Calculated properties

compound  case  functional  remark  result
a-HfO2 with OH coverage of 6.7 nm⁻²  C atom (bonded to O and 3 C) of intact adsorbed tBuOH, coverage = 0.84/nm2  r2SCAN ΔSCF on r2SCAN+rVV10 geometries  its lab check passed, but had no case like this; one small patch, and a learned potential made the glass  E_B(C 1s) (adsorbate-free surface E_vac = 0, calibrated to one experimental line) 291.88 eV
AlN(10-10), with one NH2 on each top Al and one H on each top N  C atom (bonded to 3 H and Ga; C-Ga 1.98 Å) of intact adsorbed GaMe3, coverage 1.08 per nm²  r2SCAN ΔSCF on r2SCAN+rVV10 geometries  its lab check passed, but had no case like this  E_B(C 1s) (adsorbate-free surface E_vac = 0, calibrated to one experimental line) 287.38 eV
Si(100)-(2×1) with every dimer capped by one NH2 and one H, the NH2 groups aligned on one side of the row  C atom (in CHF2; bonded to H and 2 F, and to N of the surface) of reacted CF2 (turned into CHF2 (with H from the slab, on N)), coverage = 0.85/nm2  HSE06 ΔSCF on r2SCAN+rVV10 geometries  other products may be lower; less sure, as electrons probably drifted into a level that the hole pulls down  E_B(C 1s) (adsorbate-free surface E_vac = 0, calibrated to one experimental line) 294.72 eV
hydroxylated (001) surface of anatase TiO2 with 4.7 terminal OH groups per nm²  C atom (bonded to H and 2 C; one of 4 alike) of intact adsorbed benzotriazole, coverage = 0.78/nm2  HSE06 ΔSCF on r2SCAN+rVV10 geometries  its lab check passed, but had no case like this; the real surface's full reconstruction is left out  E_B(C 1s) (adsorbate-free surface E_vac = 0, calibrated to one experimental line) 290.62 eV
β-Si3N4(10-10) surface with 4.5 NH2 and 4.5 NH groups per nm²  C atom (bonded to 3 H and Al; C-Al 1.96 Å) of intact adsorbed AlMe2Cl, coverage = 0.76/nm2  PBEsol ΔSCF on r2SCAN+rVV10 geometries  its lab check passed, but had no case like this  E_B(C 1s) (adsorbate-free surface E_vac = 0, calibrated to one experimental line) 287.76 eV
Al2O3 (amorphous, bare surface)  C atom (bonded to 2 H, O and C) of intact adsorbed EtOH, coverage = 0.90/nm2  r2SCAN ΔSCF on r2SCAN+rVV10 geometries  one small patch, and a learned potential made the glass; at best metastable, as a reacted form is lower  E_B(C 1s) (adsorbate-free surface E_vac = 0, calibrated to one experimental line) 293.28 eV
1 ML H(fcc)/Ru(0001)  C atom (in a molecule with no bond to the surface; bonded to 2 C and S) of intact adsorbed PhSH, coverage = 0.99/nm2  r2SCAN ΔSCF on r2SCAN+rVV10 geometries  its lab check passed, but had no case like this; a charge-transfer final state, so the main line may lie higher  C 1s core-level binding energy relative to E_F (calibrated against one experimental peak) 285.08 eV
silylated SiO2 (α-cristobalite, (101) face) with 2.4 –OSi(CH₃)₃ and 2.4 residual OH per nm²  C atom (in CH2O; bonded to 2 H and O, and to C of the surface) of reacted HCHO (turned into C2H5O (with CH3 from the slab, on Si)), coverage = 0.61/nm2  r2SCAN ΔSCF on r2SCAN+rVV10 geometries  its lab check passed, but had no case like this; one of several forms of this termination; other products may be lower  E_B(C 1s) (adsorbate-free surface E_vac = 0, calibrated to one experimental line) 291.46 eV
Mo(110) slab with a p(2×1) array of O adatoms in threefold-coordinated hollows (½ monolayer)  C atom (in C12H10Co2O6; bonded to 3 C and Co) of reacted dicobalt hexacarbonyl tert-butylacetylene (rearranged), coverage = 0.55/nm2  PBEsol ΔSCF on r2SCAN+rVV10 geometries  its lab check passed, but had no case like this; other products may be lower  C 1s core-level binding energy relative to E_F (calibrated against one experimental peak) 284.64 eV
clean (111) surface of iridium  C atom (in C8H20N2Si; bonded to N and 3 C; C-N 1.49 Å, C-C 1.53 Å) of reacted SiH2(NHtBu)2 (split into C8H20N2Si (on Ir) and 2 × H (on Ir)), coverage = 0.63/nm2  RPBE ΔSCF on r2SCAN+rVV10 geometries  its lab check passed, but had no case like this; other products may be lower; a charge-transfer final state, so the main line may lie higher  C 1s core-level binding energy relative to E_F (calibrated against one experimental peak) 285.75 eV
clean (110) surface of tungsten  C atom (bonded to O and Co, and to 3 W of the surface; one of 2 alike) of intact adsorbed CoCp(CO)2, coverage = 0.88/nm2  PBEsol ΔSCF on r2SCAN+rVV10 geometries  its lab check passed, but had no case like this; at best metastable, as a reacted form is lower  C 1s core-level binding energy relative to E_F (calibrated against one experimental peak) 284.87 eV
clean (0001) surface of cobalt  C atom (bonded to 2 H, C and S) of intact adsorbed BuSH, coverage = 1.19/nm2  RPBE ΔSCF on r2SCAN+rVV10 geometries  its lab check passed, but had no case like this; at best metastable, as a reacted form is lower  C 1s core-level binding energy relative to E_F (calibrated against one experimental peak) 285.01 eV